Simulation summary

* Sr₄Au₅Zn₂ [P2/m]: DFT (r2SCAN) bare plasma frequency ωpl 3.95 eV, root-mean-square Fermi velocity 6.11 ×10⁵ m/s, ρλ 21.0 ×10⁻¹⁶ Ω m², plasma frequency along the direction where it is lowest 3.75 eV, highest plasma frequency ωp in any direction 4.06 eV, resistivity–mean free path product along the best axis 19.7 ×10⁻¹⁶ Ω m²
* Li3AgNp2S6 [C2/m]: r2SCAN shifted to the HSE06 gap static refractive index n(0) 2.69, electronic contribution to the dielectric constant 7.23, refractive index at a wavelength of 589 nm 2.67, long-wavelength birefringence 0.353, birefringence at 589 nm 0.122, direct absorption edge (α = 1 μm⁻¹) 1.45 eV
* ScZrInGa [P4mm]: DFT (r2SCAN) bare plasma frequency ωpl 4.03 eV, root-mean-square Fermi velocity 4.22 ×10⁵ m/s, ρλ 14.5 ×10⁻¹⁶ Ω m², plasma frequency along the direction where it is lowest 2.86 eV, highest plasma frequency ωp in any direction 4.50 eV, resistivity–mean free path product along the best axis 11.9 ×10⁻¹⁶ Ω m²
* Fe₇Pt [Im-3m]: DFT (r2SCAN) N(EF) 0.33 per eV per atom
* Sr₆V₉O₂S₂₂ [P-1]: DFT (r2SCAN) ⟨q_Bader⟩(Sr) 1.60 e, ⟨q_Bader⟩(V) 1.60 e, ⟨q_Bader⟩(O) -1.15 e, ⟨q_Bader⟩(S) -0.99 e
* Ba₂Cu₄Sb₃As [P-4m2]: DFT (r2SCAN) formation enthalpy -0.6 eV/atom
* LaNb2Ir2 [I4/mmm]: DFT (r2SCAN) N(EF) 0.60 per eV per atom
* Ba7Sc7F34 [C2/m]: DFT (r2SCAN) nearest-neighbour bond length d(Sc–F) 1.98 Å, nearest-neighbour bond length d(Ba–F) 2.60 Å
* Zr₆Bi₂As [P-62m]: DFT (r2SCAN) formation enthalpy -0.6 eV/atom
* Sc₆MnPt₅ [Immm]: DFT (r2SCAN) nearest-neighbour bond length d(Sc–Pt) 2.71 Å, nearest-neighbour bond length d(Sc–Mn) 2.90 Å
* LiMg₆ScO₈ [P4/mmm]: r2SCAN shifted to the HSE06 gap direct absorption edge (α = 1 μm⁻¹) 6.22 eV, calculated absorption threshold measured from the band-gap energy 0.23 eV, direct absorption edge (α = 10 μm⁻¹) 7.18 eV, α_dir(589 nm) 0.00 per μm, maximum theoretical PV efficiency for a 0.5-micrometer-thick absorber (direct absorption only) 0.0 %
* Hg₃Tl₄O₂ [C2/m]: r2SCAN+rVV10 volume per atom 25 Å³/atom
* antiperovskite Sc₃SnC: DFT (r2SCAN) bare plasma frequency ωpl 2.99 eV, root-mean-square Fermi velocity 3.52 ×10⁵ m/s, ρλ 19.8 ×10⁻¹⁶ Ω m²
* La2IrAgC [P4/mmm]: DFT (r2SCAN) shear modulus of elasticity 43.8 GPa, tensile modulus 115 GPa, Poisson coefficient 0.31, density ρ 8.71 g/cm3, bulk modulus of elasticity 95.5 GPa, universal anisotropic index 2.8
* Sr₃FeO₄F [I4/mcm]: r2SCAN+U formation enthalpy -2.9 eV/atom
* CoAl₃ [P6₃/mmc]: DFT (r2SCAN) nearest-neighbour bond length d(Co–Al) 2.38 Å